Simulation summary

dissociative electron ionisation of an isolated IrOF4 molecule into IrOF3⁺, atomic fluorine and 2 outgoing electrons | PBE0-D3(BJ)//ωB97X-D3(BJ) (remark: not checked against measurements) | E_th (thermochemical, 0 K) 13.86 eV